First-principles data

Crystal  Case  Functional  Remark  Result
(111)-oriented copper with a clean surface  etch step HF(g) → F (on 3 Cu) + H (on 3 Cu) (HF breaking its H-F bond), cell area 0.88 nm²  r²SCAN+rVV10  -  interatomic F-H distance in the activated complex (bond cleaved by the reaction) 1.32 Å; lower bound on the imaginary frequency of the transition state 1213 1/cm
bare TiC(100)  etch step HF(g) → F (on 1 Ti) + H (on 1 C) (HF breaking its H-F bond), 1.21 nm² cell  r²SCAN+rVV10  -  interatomic F-H distance in the activated complex (bond cleaved by the reaction) 1.11 Å; lower bound on the imaginary frequency of the transition state 536 1/cm
otherwise H-covered 4H-SiC(000-1) with bilayer steps  reaction F* + H* → HF(g) (recombinative desorption) at an atom of a step's edge and a top atom bonded to it (Si-F and C-H), 2.62 nm² cell  r²SCAN+rVV10  the saddle may be that of another motion  R(F-H) in the transition-state geometry, new bond 0.94 Å; R(C-H) in the transition-state geometry, bond broken 3.59 Å; R(Si-F) in the transition-state geometry, bond broken 4.50 Å; lower bound on the imaginary frequency of the transition state 28 1/cm
bare Mo(110)  etch step HF(g) → F (on 3 Mo) + H (on 3 Mo) (HF breaking its H-F bond), 1.12 nm² cell  r²SCAN+rVV10  -  interatomic F-H distance in the activated complex (bond cleaved by the reaction) 1.16 Å; lower bound on the imaginary frequency of the transition state 1004 1/cm